Q: What does hybrid DFT (HSE06) give for monoclinic Ga2I4KTl in P2/m, no. 10?
A: The calculated Eg^dir is 2.38 eV, the calculated band gap with SOC is 2.13 eV and the calculated SOC-corrected minimum direct gap is 2.13 eV.